Mn$_2$ZnO$_6$ (manganese zinc oxide) (P-31m), (10-11) surface, film 11.9 angstroms in thickness by r2SCAN => workfunction 6.9 eV
Hf$_2$WSi$_2$ (hafnium tungsten silicide) (P4/mbm), (100) surface, film 13.2 angstroms in thickness by PBEsol => surface energy σ 2.8 J m-2